DFT results

Formula  Symmetry  System  Theory  Remark  Isotropic ¹⁷O hyperfine coupling a [MHz]  Axial ¹⁷O hyperfine coupling b (A∥ = a + 2b) [MHz]  Net spin on the atom (in its Voronoi cell) [electrons]
HfO2  Pca21  Si on Hf's site next to a vacancy of O, charge +1, spin 1/2, on the O site with 4 Hf at a mean 2.18 Å, about C1 symmetry, nucleus: O with 4 Hf at 2.12 to 2.32 Å, 4.11 Å from the atom with the most spin  DD-PBE0 on HSE06 geometries  the electron may be partly the host's own  -6.78  -2.85  0.047